First-principles data

| Crystal | Functional | Remark | Result |
|---|---|---|---|
| Br on S's site in free-standing monolayer 2H-MoS2 | r2SCAN+rVV10 | not checked against measurements | neutral formation energy referenced to solid Br and α-S 1.72 eV |
| fluorine atom replacing selenium in a free-standing 1T-PtSe2 monolayer | rev-vdW-DF2 | not checked against measurements | E_form (neutral, F2(g) and Se(s) reservoirs) -0.74 eV |
| substitutional point defect Ga_B in an unsupported h-BN monolayer | hybrid DFT (HSE06) | depends on the cell's size; not checked against measurements | neutral formation energy referenced to solid Ga and α-B 4.32 eV |
| Re substituting for W in an isolated 2H-WSe2 monolayer biaxially stretched by 2% | hybrid DFT (HSE06) | a hybrid suits the metal reservoir poorly; not checked against measurements | E_f(q = 0), μ_Re = μ(hcp Re), μ_W = μ(bcc W) 1.44 eV |